First-principles data

Hf2SeS5 (space group Pm) / a calculation of effective masses (r2SCAN on HSE06+D3's structure, without spin-orbit coupling) (remark: or more) / effective electron mass m_n* in the direction of largest mass: 50 m_e
Ca₅Ge₅H₂Br₁₄ (space group #156) / r2SCAN (remark: or more) / effective electron mass m_n* in the direction of largest mass: 50 m_e / hole effective mass in the heaviest direction: 50 m_e